When NaTl2InCl4 (P2/m) is calculated with hybrid DFT (HSE06), the calculated E_g^dir is 2.07 eV, the calculated band gap with SOC is 1.88 eV and the calculated lowest direct energy gap with spin–orbit effects is 1.92 eV.
We ran DFT (r2SCAN) on VMn5Si2 (R-3m) and found that its ⟨V_Bader⟩(V) is 9.1 Å3, its ⟨V_Bader⟩(Mn) is 10.9 Å3 and its ⟨V_Bader⟩(Si) is 12.9 Å3.